Calculated properties

- orthorhombic Co2FeO4 (space group Imma, orthorhombic): r²SCAN+U shifted to the HSE06 gap calculated onset above band gap 0.90 eV, onset of direct absorption at 10 per μm 3.54 eV, direct absorption at 589 nm 0.00 per μm, efficiency of an ideal solar cell 0.5 μm thick by direct absorption 2.3 %
- tetragonal Cs2AgZn2F7 (space group I4/mmm, tetragonal): DFT (r2SCAN) energy above hull 43 meV/atom, cohesive energy 3.59 eV/atom, density 5.48 g/cm³
- cubic La3Rh3Te4 (space group I-43d, cubic): DFT (r2SCAN) wavelength (dip in reflectance) 540 nm, reflectance (dip in reflectance) 34 %
- monoclinic BaCo2Sn2O7 (space group C2/m, monoclinic): r²SCAN+U volume 12.4 Å³/atom
- cubic Rb4TlNi3F12 (space group Im-3m, cubic): r²SCAN+U energy above hull 58 meV/atom, density 5.22 g/cm³, formation energy with spin-orbit coupling -2.532 eV/atom
- orthorhombic Sc2ZrCo (space group Imm2, orthorhombic): DFT (r2SCAN) states at the Fermi level 0.75 per eV per atom
- Y2Sc3Pd2 (space group C2/m): DFT (r2SCAN) formation energy -0.53 eV/atom
- SrFe2O(BO3)2 (space group R32): r²SCAN+U energy above hull 67 meV/atom, density 3.03 g/cm³
- trigonal KMnTc2O8 (space group P-3m1, trigonal): DFT (r2SCAN) nearest neighbours (Tc–O) 1.72 Å, nearest neighbours (Mn–O) 2.07 Å, nearest neighbours (K–O) 2.83 Å
- orthorhombic TlCdBr3 (space group Pnma, orthorhombic): r²SCAN+rVV10 field gradient Vzz (Tl) -2.75 ×10²¹ V/m², field gradient's asymmetry (Tl) 0.18, field gradient Vzz (Cd) -2.79 ×10²¹ V/m², field gradient's asymmetry (Cd) 0.97
- hexagonal Sr2Ir12Si7 (space group P-6, hexagonal): DFT (r2SCAN) formation energy -0.73 eV/atom
- Cs3CuF6 (space group C2/m): DFT (r2SCAN) electrons per atom (filled shells, Cs 5p) 5.9, band centre from the valence band top (filled shells, Cs 5p) -5.46 eV, electrons per atom (filled shells, Cu 3d) 8.7, band centre from the valence band top (filled shells, Cu 3d) -2.94 eV, electrons per atom (filled shells, F 2p) 5.7, band centre from the valence band top (filled shells, F 2p) -1.62 eV
- SrPdAu (space group Imma): DFT (r2SCAN) bulk modulus 87 GPa
- triclinic C14H20O2S (space group P1, triclinic): r²SCAN+rVV10 electron density of states mass 6.9 m_e, effective density of conduction states at 300 K 4.5e+20 per cm³, distance to the next conduction band 0.23 eV, hole mass 6.1 m_e, hole density of states mass 7.4 m_e, effective density of valence states at 300 K 5.1e+20 per cm³
- Ba3CaS4 (space group Cmmm): r²SCAN+rVV10 shifted to the HSE06 gap refractive index at 589 nm (along a) 2.22, refractive index at 589 nm (along b) 2.22, refractive index at 589 nm (along c) 2.21
- Ti(SeO3)2 (space group P21/c): DFT (r2SCAN) bulk over shear modulus 1.82, longitudinal sound speed 4.58 km/s, transverse sound speed 2.58 km/s, mean sound speed 2.87 km/s, Debye temperature 353 K, minimum lattice thermal conductivity 0.93 W/(m K)
- Ba2Sr3Pd2 (space group C2/m): DFT (r2SCAN) wavelength (dip in reflectance) 440 nm, reflectance (dip in reflectance) 38 %
- Rh2CuSb (space group Fm-3m): DFT (r2SCAN) absorption of a small sphere in water (400 to 700 nm) 19 μm²/μm³, absorption of a small sphere in water (700 to 1350 nm) 6.0 μm²/μm³
- rhombohedral ScBr3 (space group R-3, rhombohedral): r²SCAN+rVV10 gap slope with pressure -191 meV/GPa, calculated gap slope with log volume 2.95 eV, calculated least direct gap slope with log volume 1.10 eV, hydrostatic bulk modulus 15.4 GPa
- orthorhombic CoAsO4 (space group Imma, orthorhombic): r²SCAN+U electrons per atom (filled shells, O 2p) 4.8, band centre from the valence band top (filled shells, O 2p) -3.23 eV
- tetragonal Zn2GeSe4 (space group I-42m, tetragonal): DFT (r2SCAN) quadrupole coupling size (Ge) 1.14 MHz, highest NQR line (Ge) 0.189 MHz, field gradient Vzz (Se) 29.0 ×10²¹ V/m², field gradient's asymmetry (Se) 0.65
- orthorhombic Ga13Sn3 (space group Amm2, orthorhombic): DFT (r2SCAN) mean Bader charge (Ga) -0.02 e, mean Bader charge (Sn) 0.09 e
- tetragonal SrIn5Ga (space group P4/mmm, tetragonal): DFT (r2SCAN) interband ε2 (0.5 eV) 116, interband ε2 (0.75 eV) 65, interband ε2 (1 eV) 45, interband ε2 (1.25 eV) 39, interband ε2 (1.5 eV) 30, interband ε2 (2 eV) 23
- rhombohedral Rh3In2Sn2 (space group R-3m, rhombohedral): DFT (r2SCAN) interband ε2 (0.5 eV) 31, interband ε2 (0.75 eV) 31, interband ε2 (1 eV) 31, interband ε2 (1.25 eV) 35, interband ε2 (1.5 eV) 26, interband ε2 (2 eV) 15